[HSE12] Ca2FeBiO6 (space group C2/m) (remark: not the ground state): maximum site-projected spin moment = 4.260 μ_B
[DFT-r2SCAN] CoRuCu10 (space group Pm) (remark: doubtful): maximum site-projected spin moment = 2.012 μ_B, total energy with respect to the Cm-ordered phase = -0.586 meV atom⁻¹